Computed values

Within DFT (r2SCAN), P on O's site in alpha-Al2O3 (R-3c) (in its lowest form at each charge) (remark: not checked against measurements) is found to have a relaxation volume of the defect with charge 0 of 16.7 Å³.